Calculated properties

With transition-state theory on HSE06-D3(BJ)//r2SCAN+rVV10, we obtain for the reaction N-H* + SiH2Cl2 → N-SiH2Cl* + HCl (first ligand exchange) on AlN(10-10), with one NH2 on each top Al and one H on each top N (0.93 nm² cell) (remark: r2SCAN+rVV10 missed its lab check on barriers; a barrierless path may exist; a higher saddle may lie on the way; the saddle may be that of another motion) a log10 of the rate constant in s⁻¹ from the adsorbed state at 400 °C of 3.4.
With transition-state theory on r2SCAN+rVV10, we obtain for the reaction N-H* + Ti(OiPr)4 → N-Ti(OiPr)3* + iPrOH (first ligand exchange) on β-Si3N4(0001) with 6.0 NH2 and 6.0 NH per nm² (1.50 nm² cell) (remark: this method missed its lab check on barriers; the products lie above the transition state) a log10 of the rate constant in s⁻¹ from the adsorbed state at 100 °C of 3.8, a log10 of the rate constant in s⁻¹ from the adsorbed state at 200 °C of 5.6, a log10 of the rate constant in s⁻¹ from the adsorbed state at 300 °C of 6.8 and a log10 of the rate constant in s⁻¹ from the adsorbed state at 400 °C of 7.7.
With transition-state theory on rev-vdW-DF2//r2SCAN+rVV10, we obtain for the ligand transfer F* + Si(CH3)4 → CH3* + SiF(CH3)3, which hands CH3 to the added Hf atom (originally bonded to 6 F) on HfF4(100) + 1 HfF4 unit (1.52 nm² cell) (remark: r2SCAN+rVV10 missed its lab check on barriers) a log10 of the rate constant (s⁻¹) from the adsorbed state at 150 °C of -4.8, a log10 of the rate constant (s⁻¹) from the adsorbed state at 250 °C of -1.5 and a log10 of the rate constant (s⁻¹) from the adsorbed state at 350 °C of 0.7.
With transition-state theory on r2SCAN+rVV10, we obtain for the reaction Si2H6(g) + H* → SiH3* + SiH4(g) (exchange with a surface group; the molecule's Si atom gives one of its own H atoms to the leaving group, and takes the surface's) at a surface Si atom on H-covered Si0.5Ge0.5(001)-2×1, strained to the lattice of Si (−2.0%) (2.36 nm² cell) (remark: not checked against measurements; one random arrangement of the alloy) a log10 of the rate constant in s⁻¹ from the adsorbed state at 800 °C of 4.1.
Calculations on the reaction H* + H* → H2(g) (recombinative desorption) at the two atoms of one dimer (Si-H and Si-H) on H-covered Si(001)-2×1, with one C atom in the nearest like top site that isn't bonded to the site (2.36 nm² cell) with transition-state theory on HSE06-D3(BJ)//r2SCAN+rVV10 with a ωB97M-V cluster correction (remark: r2SCAN+rVV10 missed its lab check on barriers) yield a log10 of the rate constant in s⁻¹ at 400 °C of -7.3, a log10 of the rate constant in s⁻¹ at 600 °C of -2.5, a log10 of the rate constant in s⁻¹ at 800 °C of 0.5 and a log10 of the rate constant in s⁻¹ at 1000 °C of 2.5.
With transition-state theory on rev-vdW-DF2//r2SCAN+rVV10, we obtain for the reaction C2H5* → H* + C2H4(g) (β-hydride elimination; the group's β H atom goes to a surface As atom that is bonded to its site) at two bonded surface atoms (Ga-C2H5 and bare As) on otherwise unpassivated GaAs(110) surface (1.35 nm² cell) (remark: not checked against measurements) a log10 of the rate constant in s⁻¹ at 400 °C of 2.1, a log10 of the rate constant in s⁻¹ at 550 °C of 4.1 and a log10 of the rate constant in s⁻¹ at 700 °C of 5.4.
Calculations on the reaction O-H* + HfCl4 → O-HfCl3* + HCl (first ligand exchange) on non-crystalline SiO2 with 4.1 surface OH per nm² (1.45 nm² cell) with transition-state theory on ωB97M-V//r2SCAN+rVV10 (remark: r2SCAN+rVV10 missed its lab check on barriers; one patch of a glass that a learned potential made; the products lie above the transition state; the reference surface relaxed to a lower form) yield a log10 of the rate constant in s⁻¹ from the adsorbed state at 100 °C of 4.3, a log10 of the rate constant in s⁻¹ from the adsorbed state at 200 °C of 6.0, a log10 of the rate constant in s⁻¹ from the adsorbed state at 300 °C of 7.2 and a log10 of the rate constant in s⁻¹ from the adsorbed state at 400 °C of 8.0.
With transition-state theory on r2SCAN+rVV10, we obtain for the reaction AsH3(g) → AsH2* + H* (dissociative adsorption) at the two atoms of one dimer (bare Si and bare Si) on biaxially strained (−3.0%) clean Si(001)-(2×1) (2.22 nm² cell) (remark: this method missed its lab check on barriers) a log10 of the rate constant in s⁻¹ from the adsorbed state at 1000 °C of 10.4.
With transition-state theory on HSE06-D3(BJ)//r2SCAN+rVV10 with a ωB97M-V cluster correction, we obtain for the reaction AsH2C(CH3)3(g) → AsHC(CH3)3* + H* (dissociative adsorption) at two bonded surface atoms (bare Ge and bare Ge) on otherwise hydrogen-covered germanium (110) surface (1.36 nm² cell) (remark: r2SCAN+rVV10 missed its lab check on barriers) a log10 of the rate constant in s⁻¹ from the adsorbed state at 300 °C of 3.7, a log10 of the rate constant in s⁻¹ from the adsorbed state at 400 °C of 5.1 and a log10 of the rate constant in s⁻¹ from the adsorbed state at 500 °C of 6.1.
Calculations on the reaction Bi (adatom) + Ge (top layer) → Bi (top layer) + Ge (adatom) (an adatom's exchange into the top layer) on clean Si(001)-2×1 whose outermost atomic layer is Ge (2.36 nm² cell) with transition-state theory on HSE06-D3(BJ)//r2SCAN+rVV10 (remark: not checked against measurements) yield a log10 of the rate constant in s⁻¹ at 400 °C of 6.6, a log10 of the rate constant in s⁻¹ at 600 °C of 8.0, a log10 of the rate constant in s⁻¹ at 800 °C of 8.9 and a log10 of the rate constant in s⁻¹ at 1000 °C of 9.5.
With transition-state theory on r2SCAN+rVV10, we obtain for the etch step *TaCl3 + *Cl → TaCl4(g) (the Ta is an adatom, and takes Cl from the terrace) on Ta(110) with 4.9 Cl per nm² on its terrace (1.23 nm² cell) (remark: not checked against measurements; a higher saddle may lie on the way; the products lie above the transition state) a log10 of the rate constant for crossing the barrier (in s⁻¹) at 25 °C of 4.5, a log10 of the rate constant for crossing the barrier (in s⁻¹) at 250 °C of 8.0 and a log10 of the rate constant for crossing the barrier (in s⁻¹) at 600 °C of 9.8.
With transition-state theory on HSE06-D3(BJ)//r2SCAN+rVV10, we obtain for the reaction Zn(C2H5)2(g) → ZnC2H5* + C2H5* (dissociative adsorption; ZnC2H5 goes to the P atom and C2H5 to the In atom) at two bonded surface atoms (bare In and bare P) on bare InP(111)A(2×2) slab (1.80 nm² cell) (remark: r2SCAN+rVV10 missed its lab check on barriers) a log10 of the rate constant in s⁻¹ from the adsorbed state at 400 °C of 11.4, a log10 of the rate constant in s⁻¹ from the adsorbed state at 550 °C of 11.6 and a log10 of the rate constant in s⁻¹ from the adsorbed state at 700 °C of 11.7.
With transition-state theory on r2SCAN+rVV10, we obtain for the etch step *MoCl + *Cl → MoCl2(g) (the Mo is an adatom, and takes Cl from the terrace) on Mo(110) with a terrace Cl coverage of 3.6 nm⁻² (1.12 nm² cell) (remark: not checked against measurements; a lower path may exist; the products lie above the transition state) a log10 of the rate constant for crossing the barrier (in s⁻¹) at 25 °C of -1.3, a log10 of the rate constant for crossing the barrier (in s⁻¹) at 250 °C of 4.8 and a log10 of the rate constant for crossing the barrier (in s⁻¹) at 600 °C of 8.0.
With transition-state theory on RPBE//r2SCAN+rVV10, we obtain for the reaction Sn (second layer) + Si (top layer) → Sn (top layer) + Si (second layer) (direct exchange between the top two layers; the two bonded atoms swap places directly, with no adatom or vacancy to help) on Si(001)-(2×1):Cl (2.36 nm² cell) (remark: not checked against measurements) a log10 of the rate constant in s⁻¹ at 400 °C of -8.8, a log10 of the rate constant in s⁻¹ at 600 °C of -3.7, a log10 of the rate constant in s⁻¹ at 800 °C of -0.5 and a log10 of the rate constant in s⁻¹ at 1000 °C of 1.6.
Calculations on the etch step *Pt + *F → PtF(g) (the Pt is an adatom, and takes F from the terrace) on Pt(111) with a terrace F coverage of 0.9 nm⁻² (1.07 nm² cell) with transition-state theory on RPBE//r2SCAN+rVV10 (remark: not checked against measurements; another form of the site takes a further ligand with no barrier; its electronic state is in doubt; the products lie above the transition state; the saddle may be that of another motion) yield a log10 of the rate constant for crossing the barrier (in s⁻¹) at 25 °C of 6.6, a log10 of the rate constant for crossing the barrier (in s⁻¹) at 250 °C of 9.1 and a log10 of the rate constant for crossing the barrier (in s⁻¹) at 600 °C of 10.4.
Calculations on the etch step *Cu + *H → CuH(g) (the Cu is an adatom, and takes H from the terrace) on Cu(100) with a terrace H coverage of 1.0 nm⁻² (1.01 nm² cell) with transition-state theory on RPBE//r2SCAN+rVV10 (remark: not checked against measurements; a higher saddle may lie on the way; the products lie above the transition state) yield a log10 of the rate constant for crossing the barrier (in s⁻¹) at 25 °C of 9.0, a log10 of the rate constant for crossing the barrier (in s⁻¹) at 250 °C of 10.7 and a log10 of the rate constant for crossing the barrier (in s⁻¹) at 600 °C of 11.6.
With transition-state theory on RPBE//r2SCAN+rVV10, we obtain for the reaction Me* + H* → CH4 (ligand's removal by adsorbed hydrogen; following CH4 → Me* + H*) on adsorbate-free Ir(111) (1.02 nm² cell) (remark: not checked against measurements) a log10 of the rate constant in s⁻¹ at 100 °C of 5.3, a log10 of the rate constant in s⁻¹ at 200 °C of 7.0, a log10 of the rate constant in s⁻¹ at 300 °C of 8.2 and a log10 of the rate constant in s⁻¹ at 400 °C of 9.0.
With transition-state theory on rev-vdW-DF2//r2SCAN+rVV10, we obtain for the ligand transfer F* + Al(CH3)3 → CH3* + AlF(CH3)2, which hands CH3 to a top In atom (originally bonded to 3 O and 3 F) on fluorinated In2O3(111) surface of the bixbyite phase at a F coverage of 3.4 nm⁻² (1.78 nm² cell) (remark: r2SCAN+rVV10 missed its lab check on barriers; a higher saddle may lie on the way; the products lie above the transition state) a log10 of the rate constant (s⁻¹) from the adsorbed state at 150 °C of -0.4, a log10 of the rate constant (s⁻¹) from the adsorbed state at 250 °C of 1.8 and a log10 of the rate constant (s⁻¹) from the adsorbed state at 350 °C of 3.3.
With transition-state theory on HSE06-D3(BJ)//r2SCAN+rVV10, we obtain for the reaction O-H* + (O)2Hf(NEtMe)2* → (O)3Hf(NEtMe)* + HNEtMe (later ligand exchange; following O-H* + Hf(NEtMe)4 → O-Hf(NEtMe)3* + HNEtMe and then O-H* + O-Hf(NEtMe)3* → (O)2Hf(NEtMe)2* + HNEtMe; the grafted Hf is bonded to three O of the surface) on hydroxylated monoclinic HfO2(001), with 7.6 bridging OH per nm² (1.06 nm² cell) (remark: r2SCAN+rVV10 missed its lab check on barriers; may be largely strain) a log10 of the rate constant in s⁻¹ at 100 °C of 3.2, a log10 of the rate constant in s⁻¹ at 200 °C of 5.3, a log10 of the rate constant in s⁻¹ at 300 °C of 6.7 and a log10 of the rate constant in s⁻¹ at 400 °C of 7.7.
Calculations on the reaction C2H5* + H* → C2H6(g) (recombinative desorption) at two neighbouring top atoms (Ga-C2H5 and Ga-H) on otherwise H-terminated GaN(0001) (H on three top atoms in four, 1.05 nm² cell) with transition-state theory on RPBE//r2SCAN+rVV10 (remark: r2SCAN+rVV10 missed its lab check on barriers) yield a log10 of the rate constant in s⁻¹ at 700 °C of 2.4, a log10 of the rate constant in s⁻¹ at 900 °C of 4.3 and a log10 of the rate constant in s⁻¹ at 1100 °C of 5.6.
With transition-state theory on RPBE//r2SCAN+rVV10, we obtain for the reaction Te (adatom) + P (top layer) → Te (top layer) + P (adatom) (an adatom's exchange into the top layer) on clean (110) surface of GaP (1.25 nm² cell) (remark: not checked against measurements; a lower path may exist) a log10 of the rate constant in s⁻¹ at 400 °C of -0.2, a log10 of the rate constant in s⁻¹ at 550 °C of 2.2 and a log10 of the rate constant in s⁻¹ at 700 °C of 3.9.
Calculations on the reaction P (adatom) + As (top layer) → P (top layer) + As (adatom) (an adatom's exchange into the top layer) on clean GaAs(110) (1.35 nm² cell) with transition-state theory on r2SCAN+rVV10 (remark: not checked against measurements; a lower path may exist) yield a log10 of the rate constant in s⁻¹ at 400 °C of 7.6, a log10 of the rate constant in s⁻¹ at 550 °C of 8.5 and a log10 of the rate constant in s⁻¹ at 700 °C of 9.1.
With transition-state theory on RPBE//r2SCAN+rVV10, we obtain for the reaction CH3* → CH2* + H* (decomposition of an adsorbed fragment; the group's H moves to a surface C atom that is two bonds from its site) at two neighbouring top atoms (C-CH3 and bare C) on otherwise H-covered diamond(111) (0.88 nm² cell) (remark: r2SCAN+rVV10 missed its lab check on barriers) a log₁₀(k/s⁻¹) for barrier crossing at 700 °C of 7.5, a log₁₀(k/s⁻¹) for barrier crossing at 900 °C of 8.5 and a log₁₀(k/s⁻¹) for barrier crossing at 1100 °C of 9.2.
With transition-state theory on r2SCAN+rVV10, we obtain for the reaction O-H* + GaMe3 → O-GaMe2* + CH4 (first ligand exchange) on hydroxylated rutile SnO2(110), with 4.7 terminal OH and 4.7 bridging OH per nm² (1.29 nm² cell) (remark: this method missed its lab check on barriers; a higher saddle may lie on the way; sensitive to the slab's thickness) a log10 of the rate constant in s⁻¹ from the adsorbed state at 400 °C of 9.8.
Calculations on the reaction Cl* + H* → HCl(g) (recombinative desorption) at the two atoms of one dimer (Si-Cl and Si-H) on Si(001) 2×1 surface, H-terminated away from the reaction site, with one Ga atom in the nearest top-layer site of the same kind not bonded to the reaction site (no H on Ga, 2.36 nm² cell) with transition-state theory on rev-vdW-DF2//r2SCAN+rVV10 (remark: r2SCAN+rVV10 missed its lab check on barriers; the products lie above the transition state; the saddle may be that of another motion) yield a log10 of the rate constant in s⁻¹ at 400 °C of -4.2, a log10 of the rate constant in s⁻¹ at 600 °C of 0.2, a log10 of the rate constant in s⁻¹ at 800 °C of 3.0 and a log10 of the rate constant in s⁻¹ at 1000 °C of 4.9.
With transition-state theory on r2SCAN+rVV10, we obtain for the reaction O-H* + O-Hf(NMe2)3* → (O)2Hf(NMe2)2* + HNMe2 (later ligand exchange; following O-H* + Hf(NMe2)4 → O-Hf(NMe2)3* + HNMe2; the grafted Hf is bonded to one O and two OH of the surface) on hydroxylated hexagonal La2O3(0001) surface with 10.0 OH/nm² (1.20 nm² cell) (remark: this method missed its lab check on barriers) a log10 of the rate constant in s⁻¹ at 100 °C of 10.3, a log10 of the rate constant in s⁻¹ at 200 °C of 10.8, a log10 of the rate constant in s⁻¹ at 300 °C of 11.2 and a log10 of the rate constant in s⁻¹ at 400 °C of 11.4.
Calculations on the reaction O2 → O* + O* (dissociative adsorption) on adsorbate-free Rh(111) (0.99 nm² cell) with transition-state theory on r2SCAN+rVV10 (remark: this method missed its lab check on barriers; r2SCAN+rVV10's magnetism here may be an artefact) yield a log10 of the rate constant in s⁻¹ from the adsorbed state at 100 °C of 10.8, a log10 of the rate constant in s⁻¹ from the adsorbed state at 200 °C of 11.3, a log10 of the rate constant in s⁻¹ from the adsorbed state at 300 °C of 11.6 and a log10 of the rate constant in s⁻¹ from the adsorbed state at 400 °C of 11.9.
With transition-state theory on RPBE//r2SCAN+rVV10, we obtain for the etch step *ReF + *F → ReF2(g) (the Re is an adatom, and takes F from the terrace) on Re(0001) with a terrace F coverage of 1.0 nm⁻² (1.05 nm² cell) (remark: not checked against measurements; a higher saddle may lie on the way; the products lie above the transition state) a log10 of the rate constant for crossing the barrier (in s⁻¹) at 25 °C of 4.4, a log10 of the rate constant for crossing the barrier (in s⁻¹) at 250 °C of 8.1 and a log10 of the rate constant for crossing the barrier (in s⁻¹) at 600 °C of 10.0.
Calculations on the etch step *Nb + *Br → NbBr(g) (the Nb is an adatom, and takes Br from the terrace) on Nb(110) with a terrace Br coverage of 0.8 nm⁻² (1.23 nm² cell) with transition-state theory on RPBE//r2SCAN+rVV10 (remark: not checked against measurements; its electronic state is in doubt; the products lie above the transition state; the saddle may be that of another motion) yield a log10 of the rate constant for crossing the barrier (in s⁻¹) at 25 °C of 6.4, a log10 of the rate constant for crossing the barrier (in s⁻¹) at 250 °C of 9.0 and a log10 of the rate constant for crossing the barrier (in s⁻¹) at 600 °C of 10.4.